Calculations on MgZnSc<sub>4</sub>Se<sub>8</sub> (space group F-43m) (-2% biaxial strain in the (001) plane) with GGA-PBEsol yield an electron effective mass of 0.25 mₑ.

With rev-vdW-DF2, we obtain for ordered GeSe<sub>0.5</sub>Te<sub>0.5</sub> (space group Pmn2<sub>1</sub>) (+1.12% shear strain between [001] and [010]) (remark: doubtful: the gap is so narrow that the bands may be inverted) an electron effective mass of 0.29 mₑ.

Calculations on Hf<sub>2</sub>GeO<sub>6</sub> (space group P-3m1) with r²SCAN (remark: doubtful) yield an electron effective mass of 0.94 mₑ.

With optB88-vdW, we obtain for WMoS4 (space group P-6m2) (-1.5% biaxial strain in the (0001) plane) an electron effective mass of 0.51 mₑ.

With mBJ, we obtain for smithsonite (ZnCO<sub>3</sub>) (space group R-3c) (-3% biaxial strain in the (10-10) plane) an electron effective mass of 0.93 mₑ.

With r²SCAN, we obtain for ZnSnO<sub>3</sub> (space group R32) an electron effective mass of 0.22 mₑ.

Calculations on Cu₂GaScSe₄ (space group I4̄, tetragonal) with GGA-PBEsol (remark: doubtful) yield an electron effective mass of 0.72 mₑ.

With GGA-PBE, we obtain for ordered MgS<sub>0.875</sub>Se<sub>0.125</sub> (space group P3m1) (+1% uniaxial strain along [0001], other dimensions held) an electron effective mass of 0.25 mₑ.

Calculations on a sheet of As4Se3S3 (+1% uniaxial strain along a shortest lattice vector) with GGA-PBE yield an electron effective mass of 0.91 mₑ.

Calculations on Al<sub>3</sub>B<sub>3</sub>N<sub>5</sub>As (space group Cm) with GGA-PBEsol yield an electron effective mass of 0.54 mₑ.

With DFT-LDA, we obtain for MgZnGe<sub>2</sub>O<sub>6</sub> (space group R3) (on the lattice of MgZnSn2O6) an electron effective mass of 0.22 mₑ.

With GGA-PBEsol, we obtain for Sr<sub>2</sub>BiTaO<sub>6</sub> (space group Pmm2) an electron effective mass of 2.48 mₑ.